Calculations on Fe impurity in hexagonal TaN in P-6m2 (rich limits from the elemental reference phases or the onset of spontaneous vacancy formation, neglecting secondary compound phases) with RPBE on r2SCAN geometries (remark: the same calculation in r2SCAN missed its lab check) yield an activation energy for Ta-vacancy-mediated diffusion at equilibrium under Ta-rich conditions, referenced to the most stable site of 5.60 eV and an activation energy for Ta-vacancy-mediated diffusion at equilibrium under N-rich conditions, referenced to the most stable site of 3.71 eV. Calculations on Sr_Y in YAG (Al5Y3O12) with DFT-HSE06 (remark: a charge may not be stable; a further charge may be stable; not checked against measurements) yield a maximum stable charge state of 1 e. Calculations on Cd on Ga's site at the Ga core of the 90° Shockley partial in GaSb in F-43m (Burgers vector 1/6⟨112⟩, line along ⟨110⟩, glide plane (111), core structure: glide set, with the double-period reconstruction, one defect per 17.3 Å of line) with DFT-r2SCAN (remark: this method missed its lab check in Si; includes the potential of a charged line, which depends on the cell) yield a binding energy to the dislocation (positive = attractive) at a Fermi level 0.07 eV above the VBM of 0.23 eV and a binding energy to the dislocation (positive = attractive) at a Fermi level 0.37 eV above the VBM of 0.17 eV. With rev-vdW-DF2, we obtain for the band of the Al-O stretch of O bonded to Al and two Hf (mixed with the skeletal bend at Hf bonded to six O; one mode per cell) at the reacting site after the step O-H* + AlEt3 → O-AlEt2* + C2H6 on hydroxylated monoclinic HfO2(-111) with terminal and bridging OH densities of 2.3 and 2.3 nm⁻² respectively (slab model with a cell area of 1.3 nm²) (remark: such values missed their lab check in r2SCAN+rVV10; the product may have lower forms) a harmonic normal-mode frequency of 726 cm⁻¹.